Simulation summary

InLa4O12Sc3 (space group P-1, no. 2) by DFT (PBEsol) => average distance from Sc to its 6 nearest neighbors 2.103 Å
Al2InO8ScZn2 (space group C2/m, no. 12) by r2SCAN meta-GGA => average distance from Sc to its 6 nearest neighbors 2.085 Å, average distance from In to its 6 nearest neighbors 2.133 Å
O7ScSi2Y (space group C2, no. 5) by DFT (PBE) => average distance from Sc to its 6 nearest neighbors 2.136 Å, average distance from Y to its 6 nearest neighbors 2.293 Å
GeO7Sc2Si (space group Cm, no. 8) by DFT (PBE) => average distance from Sc to its 6 nearest neighbors 2.146 Å
ScTaO4 (scandium orthotantalate) (space group C2/m, no. 12) by r2SCAN meta-GGA => average distance from Sc to its 6 nearest neighbors 2.121 Å
GaInN3Sc (space group Pm, no. 6) by DFT (PBEsol) => average distance from Sc to its 6 nearest neighbors 2.233 Å, average distance from Ga to its 6 nearest neighbors 2.220 Å
AlGa4In2O12Sc (space group P1, no. 1) by DFT (PBEsol) => average distance from Sc to its 6 nearest neighbors 2.118 Å